First-principles data

Compound & Space group & Case & Theory & Remark & Result & experiment \\
\hline
Ga$_{2}$AlP$_{2}$As & #119 & - & GFN1-xTB (tight binding) & - & bulk modulus 65 GPa & - \\
CdHg$_{3}$S$_{3}$Se & #160 & - & r²SCAN & - & lowest ω$_{opt}$(Γ) (< 0 if imaginary) 17.37 1/cm & - \\
Au$_{2}$ZrAl & #123 & - & GGA-PBEsol & - & formation energy -0.5 eV per atom & - \\
L12 Al$_{3}$Y & - & - & rev-vdW-DF2 & - & lowest ω$_{opt}$(Γ) (< 0 if imaginary) 170.9 1/cm & - \\
Nb$_{2}$WMo$_{4}$ & #160 & - & HSE06 & doubtful: it includes the strain energy of another functional's geometry & formation energy -0.1 eV per atom & - \\
SnGeO$_{2}$ & #7 & - & rVV10 & - & formation energy -1.4 eV per atom & - \\
epsilon-Ti2N & P42/mnm & +1.5% uniaxial strain along [110], other dimensions held & GFN1-xTB (tight binding) & without LO-TO splitting & highest-frequency Γ mode without LO–TO splitting 350 1/cm & - \\
LuTlS$_{2}$ & #166 & - & r²SCAN & - & crystallographic density D$_{x}$ 7.332 g cm⁻³; mean distance to the closest neighbouring atom 2.831 Å; a-axis lattice constant 3.930 Å; cell length c 22.53 Å; ⟨d⟩ from the Lu site to its 6 NNs 2.699 Å & a = 3.98, c = 22.59 Å (alpha-NaFeO2 type) \\
Cd$_{2}$MgSe$_{2}$Te & #71 & - & r²SCAN+rVV10 & - & density of states N(E) averaged over approximately E$_{F}$ ± 0.2 eV 0.064 states/eV per atom & - \\
IrSbTe & #198 & - & LDA & - & average volume per atom 22 Å³/atom & - \\
Zr3RhGa3Ge2 & P-62m & - & optB88-vdW & - & calculated band gap 0.0 eV & - \\
c-boron nitride & - & +2.4% equibiaxial strain in (110) & TASK & - & calculated band gap 5.2 eV & unstrained BN (zincblende, F-43m): band gap 6.4 eV (300 K) \\
BaPtZnIn & #160 & - & PET-OMAD-S (machine-learned potential) & - & average volume per atom 26 Å³/atom & - \\
Al$_{4}$AsSb$_{3}$ & #115 & - & TPSS & - & hole effective mass (harmonic mean over directions) 0.201 m₀ & - \\
ScTi$_{2}$PtN & #140 & - & HSE06 & doubtful: it includes the strain energy of another functional's geometry & formation energy -1.5 eV per atom & - \\
HfNbGaC & P-3m1 & - & r²SCAN & - & average volume per atom 15 Å³/atom & - \\